Computed values

r2SCAN+rVV10 run on 1L-GaS on a 1T-TaS2 electrode finished: VL shift on addition of the two-dimensional layer = -0.133 eV
r2SCAN with HSE06 band edges run on VMgBiO5 (#14), Mo_{V} defect, in the growth that favours it most (remark: further charges may be stable) finished: formation energy at the VBM for charge state +1 = -2.43 eV, formation energy at the VBM for charge state 0 = 0.82 eV, formation energy at the VBM for charge state -1 = 5.27 eV